Computed values

| Formula | Space group | Theory | Result |
|---|---|---|---|
| orthorhombic ordered Sr0.5Ca0.5TiO3 | Cmcm | r2SCAN | E(VB) − E(VB−1) 0.03 eV |
| monoclinic MnMgBr4 | P2/m | HSE06 | calculated lowest direct bandgap 4.49 eV |
| monoclinic PtU2Si2 | C2/m | r2SCAN | DOS(E_F) (with SOC) 0.89 per eV per atom |
| monoclinic TlLuC2O6 | C2/c | r2SCAN | electron DOS effective mass 1.9 m_e; N_c at 300 K 6.5e+19 cm⁻³; energy offset of the second conduction band from the first 0.02 eV; hole effective mass m_h* 3.3 m_e; valence-band density-of-states effective mass 6.7 m_e; valence-band effective DOS at 300 K 4.4e+20 cm⁻³ |